DFT results

At the HISS level, a Si dangling bond (backed by three O) near the interface of nitrided SiO2 on Si0.75Ge0.25(110) strained to Si (6.1 Å into the amorphous SiO2 from interface 1, total charge 0, reaction: Si• + H2O → Si-OH + H) (remark: one path at one site in one model; the bonds that change differ from those named; only one step of a longer route, starting from an intermediate; not checked against measurements) shows an energy of the transition state relative to the neutral dangling bond alone and H2O in the gas of 0.45 eV.

At the HSE06 level, Ge_2Si≡Ge• near SiO2 on relaxed Si0.25Ge0.75(001) (0.5 Å into the Si0.25Ge0.75 from interface 2, total charge 0, reaction: Ge• + H2O → Ge-OH + H) (remark: one path at one site in one model; the released atom ends up bonded, not free; an end point may not be fully relaxed; more than one step, with one saddle converged; not checked against measurements) shows an energy of the transition state relative to the neutral dangling bond alone and H2O in the gas of 1.82 eV.